DFT results

crystal; space group; case; theory; remark; result
4H-SiC; P6₃mc, No. 186; Cd at the Si position, 4H polytype, hexagonal (h) Si site, charge -2, no free-carrier scattering, averaged over directions; HSE06 (partly with r2SCAN force constants) + T-matrix and Boltzmann transport; "the same calculation in r2SCAN missed its lab check on dopants that give free carriers; the defect's scattering is probably a little low; rough, as it's largely extrapolated to long waves; from a small supercell, whose images affect the defect strongly"; lattice thermal conductivity κ_L (300 K, 1e21 defects/cm³) 57.2 W/(m K)
alpha-Al₂O₃; -; Se at the O position, neutral, 1e20 defects/cm³, averaged over directions; HSE06 (partly with r2SCAN force constants) + T-matrix and Boltzmann transport; the same calculation in r2SCAN missed its lab check; "lattice thermal conductivity κ_L at 300 K in the mass-only approximation for defect scattering 31.0 W/(m K); κ_L (300 K, defect IFC perturbation only) 29.6 W/(m K)"
wurtzite AlN; -; P at the Al position, charge +2, no free-carrier scattering, 1e20 defects/cm³; HSE06 (partly with r2SCAN force constants) + T-matrix and Boltzmann transport; "the same calculation in r2SCAN missed its lab check on dopants that give free carriers; the defect's scattering is probably a little low"; "κ_L (⊥ c, 300 K) 266 W/(m K); lattice thermal conductivity along the c axis at 300 K 238 W/(m K)"
zinc indium gallium oxide ZnInGaO₄; R3m, No. 160; Zr at the Zn position, ordered model, charge +2, no free-carrier scattering, averaged over directions; HSE06 (partly with r2SCAN force constants) + T-matrix and Boltzmann transport; "the same calculation in r2SCAN missed its lab check on dopants that give free carriers; the defect's scattering is probably a little low; the real, disordered material conducts heat much less well"; "lattice contribution to the thermal conductivity at 300 K with 1 × 10¹⁷ defects per cm³ 25.4 W/(m K); 300 K lattice thermal conductivity at a defect density of 1E18 cm-3 25.4 W/(m K); κ_ph (T = 300 K, n_def = 1 × 10¹⁹ cm⁻³) 25.0 W/(m K); lattice thermal conductivity at 300 K for a defect concentration of 1 × 10²⁰ cm⁻³ 22.3 W/(m K); lattice thermal conductivity κ_L (300 K, 1e21 defects/cm³) 14.3 W/(m K)"
C; Fd-3m, No. 227; Cr interstitial defect, neutral, 1e20 defects/cm³; PBEsol (partly with r2SCAN force constants) + T-matrix and Boltzmann transport; "the same calculation in r2SCAN missed its lab check; from a small supercell, whose images affect the defect strongly; rough, as a distortion around the defect is nearly unstable"; "κ_ph at 300 K for a 20 nm phonon-boundary scattering length 53.3 W/(m K); κ_ph at 300 K for a 100 nm phonon-boundary scattering length 110 W/(m K); κ_ph at 300 K for a 1000 nm phonon-boundary scattering length 155 W/(m K)"
β-Ga2O3; C2/m; As on O's site, threefold (two tetrahedral Ga neighbors) O site, charge -1, As relaxed off the site, no free-carrier scattering, averaged over directions; r2SCAN + T-matrix and Boltzmann transport; "this method missed its lab check on dopants that give free carriers; the defect's scattering is probably a little low"; "lattice contribution to the thermal conductivity at 300 K with 1 × 10¹⁷ defects per cm³ 18.7 W/(m K); 300 K lattice thermal conductivity at a defect density of 1E18 cm-3 18.6 W/(m K); κ_ph (T = 300 K, n_def = 1 × 10¹⁹ cm⁻³) 17.9 W/(m K); lattice thermal conductivity at 300 K for a defect concentration of 1 × 10²⁰ cm⁻³ 13.8 W/(m K); lattice thermal conductivity κ_L (300 K, 1e21 defects/cm³) 6.91 W/(m K)"
periclase (MgO); -; H at the O position, charge +1, no free-carrier scattering; HSE06 (partly with r2SCAN force constants) + T-matrix and Boltzmann transport; "the same calculation in r2SCAN missed its lab check on dopants that give free carriers; the defect's scattering is probably a little low"; "lattice contribution to the thermal conductivity at 300 K with 1 × 10¹⁷ defects per cm³ 54.9 W/(m K); 300 K lattice thermal conductivity at a defect density of 1E18 cm-3 54.8 W/(m K); κ_ph (T = 300 K, n_def = 1 × 10¹⁹ cm⁻³) 54.2 W/(m K); lattice thermal conductivity at 300 K for a defect concentration of 1 × 10²⁰ cm⁻³ 49.5 W/(m K); lattice thermal conductivity κ_L (300 K, 1e21 defects/cm³) 32.4 W/(m K)"
monoclinic HfO₂; P2₁/c, No. 14; Al at the Hf position, charge -1, no free-carrier scattering, 1e20 defects/cm³, averaged over directions; r2SCAN + T-matrix and Boltzmann transport; "this method missed its lab check on dopants that give free carriers; the host's anharmonic force constants fit less well than usual"; lattice thermal conductivity κ_L at 300 K in the mass-only approximation for defect scattering 12.2 W/(m K)
diamond cubic Si; Fd-3m; interstitial Au, charge +1, no free-carrier scattering; PBEsol (partly with r2SCAN force constants) + T-matrix and Boltzmann transport; "the same calculation in r2SCAN missed its lab check on dopants that give free carriers; rough, as it's largely extrapolated to long waves; from a small supercell, whose images affect the defect strongly; rough, as an atom is too loosely held to be harmonic"; lattice thermal conductivity κ_L (300 K, 1e21 defects/cm³) 11.7 W/(m K)